{"compound": "amorphous gallium zinc oxide with an atomic Ga:Zn ratio of 5:1", "system": "O atom (bonded to 2 Ga and 1 Zn; 3.00 Å from the defect) at an O vacancy holding two H (charge +2; as one H on metal and a hydroxyl; the missing O was bonded to 3 Ga; nearest metals Ga at 1.9 Å, Ga at 2.0 Å, Ga at 2.1 Å, Zn at 3.0 Å and Ga at 3.1 Å)", "method": "r²SCAN", "remark": "not checked against measurements; a learned potential made the glass; without the cell's charged background, about 0.2 eV higher per unit of positive charge; with the core hole its sign may differ", "initial-state O 1s binding energy relative to the average for oxygen in the defect-free film [eV]": -0.09, "initial-state oxygen 1s core-electron binding energy minus that of the same atom without the defect [eV]": 0.11}
{"compound": "amorphous In-Ga oxide (In:Ga = 2:1)", "system": "O atom (bonded to 3 In and 1 Ga; 3.67 Å from the defect) at an O vacancy holding one H (charge +1; as H on metal; the missing O was bonded to 4 In; nearest metals In at 2.2 Å, In at 2.2 Å, In at 2.4 Å, In at 2.6 Å and In at 3.6 Å)", "method": "r²SCAN", "remark": "not checked against measurements; a learned potential made the glass; without the cell's charged background, about 0.2 eV higher per unit of positive charge; with the core hole its sign may differ", "initial-state O 1s binding energy relative to the average for oxygen in the defect-free film [eV]": -0.20, "initial-state oxygen 1s core-electron binding energy minus that of the same atom without the defect [eV]": 0.09}
{"compound": "amorphous gallium zinc oxide with an atomic Ga:Zn ratio of 2:1", "system": "O atom (of a hydroxyl; neighbours Ga at 1.89 Å (which has 4 O), Ga at 2.14 Å (5 O); H at 0.979 Å; 0.98 Å from the defect) at interstitial H (charge +1; as a hydroxyl; nearest metals Ga at 2.3 Å, Ga at 2.6 Å, Ga at 2.7 Å, Ga at 3.1 Å and Ga at 3.3 Å)", "method": "r²SCAN", "remark": "not checked against measurements; a learned potential made the glass; includes a lasting rearrangement of the glass; without the cell's charged background, about 0.2 eV higher per unit of positive charge; with the core hole its sign may differ", "initial-state O 1s binding energy relative to the average for oxygen in the defect-free film [eV]": 0.69, "initial-state oxygen 1s core-electron binding energy minus that of the same atom without the defect [eV]": 0.70}
{"compound": "amorphous Ga-Zn oxide (Ga:Zn = 1:1)", "system": "O atom (bonded to 1 Ga and 3 Zn; 3.68 Å from the defect) at an O vacancy (charge +2; the missing O was bonded to 2 Ga and 2 Zn; nearest metals Ga at 1.8 Å, Ga at 2.0 Å, Zn at 2.1 Å, Zn at 2.6 Å and Zn at 3.4 Å)", "method": "r²SCAN", "remark": "not checked against measurements; a learned potential made the glass; without the cell's charged background, about 0.2 eV higher per unit of positive charge; with the core hole its sign may differ", "initial-state O 1s binding energy relative to the average for oxygen in the defect-free film [eV]": -0.23, "initial-state oxygen 1s core-electron binding energy minus that of the same atom without the defect [eV]": -0.04}